* corundum (aluminum oxide), In_Al center, charge -1, spin 1/2, about C3 symmetry, nucleus: In with 6 O at 2.10 to 2.34 Å, part of the defect and with the most spin: PBEsol on HSE06 geometries (remark: this charge is never the stable one; the isotropic part lacks core polarization) isotropic ¹¹⁵In hyperfine coupling a 9793 MHz, axial ¹¹⁵In hyperfine coupling b (A∥ = a + 2b) 19.3 MHz
* SiO2 on Si(001) (model 2), Si atom (bonded to 1 H at 1.71 Å and 4 Si at 2.33 to 2.51 Å; bonded to the added H; 8.1 Å into the Si from the interface) at interstitial H (charge -1; 9.1 Å into the Si from the interface) in a stack: r2SCAN ΔSCF on HSE06 geometries (remark: atoms' shifts narrowly missed their lab check; one small model of the interface; the frozen core made Si's shifts 12% too large in test molecules) core-level Si 2p binding-energy shift (relative to the same atom without the defect) -0.46 eV
* Cu at the Σ9 (114)[1-10] symmetric tilt grain boundary in fcc Rh, one solute atom per 1.23 nm²: r2SCAN (remark: only its sign was checked against measurements; the host has moments that may be an artifact; the fracture surfaces are metastable) Rice-Wang change in the work of separation per solute atom (negative if embrittling) (solute at its most stable site on either fracture surface) -0.39 eV, change in the work of separation per area (solute at its most stable site on either fracture surface) -0.05 J/m²
* CsCl-type RhAl(110) / one sheet of graphene / CsCl-type RhAl(110) junction, bottom-up order, 5:12:5 commensurate surface cells, strain magnitude ≤ 0.6%, twist of 5° then 5° between successive close-packed rows, sheet zigzag rows taken as its close-packed rows: PBEsol + Landauer transport (remark: the same calculation in r2SCAN missed its lab check on sharp joins of pure metals; an idealized interface) specific resistance 83.0 fΩ m², mean electron reflection probability 97.3 %, Landauer conductance per area 0.01173 ×10¹⁵ S/m²